Computed values

Task: estimate the r2SCAN meta-GGA result for trigonal Ba6Ti7Ta9O42 (P3) (wavelength: 633, thickness: 10).
Answer: red–green coordinate a* 0.00, b* component in CIE L*a*b* color space -3, CIELAB chroma C*ab 3, total solar absorptance of a smooth, flat surface 86 %, light transmittance τv of a layer of thickness 10 nm under daylight illumination 93 % and width of the photon-energy interval showing hyperbolic behaviour 0.00 eV

Task: estimate the r2SCAN meta-GGA result for 2H-tantalum disulfide (wavelength: 800, thickness: 10).
Answer: red–green coordinate a* 3, b* component in CIE L*a*b* color space -8, CIELAB chroma C*ab 9, total solar absorptance of a smooth, flat surface 70 %, light transmittance τv of a layer of thickness 10 nm under daylight illumination 73 % and width of the photon-energy interval showing hyperbolic behaviour 0.65 eV